Calculated properties

V_O + 2 H near the a-SiO$_2$/a-InGaZnO$_4$ interface, depth in a-InGaZnO$_4$ = 6.3 Å, relative to interface 2; HSE (remark: one site in one model; an unsure charge correction; a lower structure may be missing; the passivant doesn't stay bonded at the defect; includes a wider rearrangement of the stack; its depth differs with its charge; not checked against measurements); dissociation energy into 2 separate interstitial H atoms 6.0 Å into amorphous InGaZnO$_4$ (positive if bound), Fermi level at the valence band maximum of amorphous InGaZnO$_4$: -0.22 eV; binding energy (positive if bound) relative to 2 separate atoms of interstitial H 6.0 Å into the amorphous InGaZnO$_4$, Fermi level at mid-gap of amorphous InGaZnO$_4$: -0.22 eV; H binding energy, positive when bound, referenced to 2 separate H_i 6.0 Å into a-InGaZnO$_4$, E$_F$ at the CBM of a-InGaZnO$_4$: -0.22 eV
an Al dangling bond (backed by three N) with added F near the interface of Si3N4 on the polar faces of Al0.25Ga0.75N, 0.7 Å into the Al0.25Ga0.75N from interface 1, the metal face, (0001), of Al0.25Ga0.75N against Si3N4; HSE (remark: one site in one model); net magnetic moment (spin only) in charge state 0: 0.00 μ_B; length of the shortest bond formed by the F atom, with Al, charge state 0: 1.694 angstrom; IAO atomic charge of F for the defect in charge state 0: -0.57 e
Ga-Zn-O in the amorphous phase (Ga:Zn at. ratio 5:1), Ga atom (with a share of the trapped electrons; neighbours O at 1.87, 1.88 and 1.93 Å; nearest metal Ga at 2.40 Å; 1.57 Å from the defect) at an O vacancy (charge 0; the missing O was bonded to 3 Ga; nearest metals Ga at 1.4 Å, Ga at 1.6 Å, Ga at 2.6 Å, Ga at 3.3 Å and Ga at 3.3 Å); r²SCAN (remark: not checked against measurements; a learned potential made the glass; includes a lasting rearrangement of the glass; with the core hole its sign may differ); Ga 1s BE shift (initial state only) vs. mean Ga BE of the defect-free film: 0.05 eV; initial-state contribution to the Ga 1s binding energy shift, referenced to the same atom with no defect present: -0.03 eV
8-formula-unit perovskite CaTiO$_3$ cell containing 1 Sc in place of Ti and 1 H on interstitial sites, lowest-energy config. found, stress = 0, SG P1, pseudocubic a ≤ b ≤ c; LDA (remark: not checked against measurements; includes local shifts around the defects); mean Ti polar displacement along the a axis: 0.005 angstrom; average polar displacement of Ti along b: 0.003 angstrom; average Ti polar off-centering along c: 0.056 angstrom
Ga-Zn-O in the amorphous phase (Ga:Zn at. ratio 2:1), O atom (bonded to 1 Ga and 2 Zn; 3.18 Å from the defect) at an O vacancy (charge 0; the missing O was bonded to 3 Ga; nearest metals Ga at 1.4 Å, Ga at 1.9 Å, Ga at 2.7 Å, Zn at 3.2 Å and Ga at 3.5 Å); HSE06 on r2SCAN geometries (remark: such values missed their lab check; a learned potential made the glass); ¹⁷O QCC (C_Q): 5.09 MHz
reaction Cu(CH3)* → Cu* + CH3* on Al/Cu-terminated η2-CuAl(001) (axes b < c < a); RPBE//rev-vdW-DF2; forward barrier E$_a$,fwd, referenced to the adsorbed reactant: 0.60 eV
amorphous In-Ga oxide (In:Ga = 1:1), Ga atom (neighbours O at 1.83, 1.84 and 1.90 Å; nearest metal Ga at 3.17 Å; 1.62 Å from the defect) with the most spin in its sphere at an O vacancy (charge +1; the missing O was bonded to 1 In and 2 Ga; nearest metals Ga at 1.6 Å, In at 2.1 Å, Ga at 2.8 Å, In at 3.4 Å and Ga at 3.5 Å); r²SCAN (remark: not checked against measurements; a learned potential made the glass; this method's Ga and In couplings were 30 to 70% too small in two measured radicals; the isotropic part lacks core polarization); isotropic average Tr(A)/3 of the ⁶⁹Ga hyperfine tensor: 1392 MHz; ⁶⁹Ga hyperfine tensor principal component with the smallest absolute value: 1330 MHz; intermediate-magnitude principal component of the gallium-69 hyperfine interaction: 1336 MHz; largest-magnitude ⁶⁹Ga A-tensor principal component: 1511 MHz
Ga-Zn-O in the amorphous phase (Ga:Zn at. ratio 1:1), O atom (bonded to 1 Ga and 2 Zn; 2.34 Å from the defect) at interstitial H (charge -1; as a hydroxyl; nearest metals Zn at 2.4 Å, Ga at 2.4 Å, Zn at 2.4 Å, Zn at 2.6 Å and Ga at 3.2 Å); r²SCAN (remark: not checked against measurements; a learned potential made the glass; metals trap two of the electrons; includes a lasting rearrangement of the glass; without the cell's charged background, about 0.2 eV higher per unit of positive charge; with the core hole its sign may differ); O 1s BE shift (initial state only) vs. mean O BE of the defect-free film: 0.04 eV; initial-state contribution to the O 1s binding energy shift, referenced to the same atom with no defect present: 0.16 eV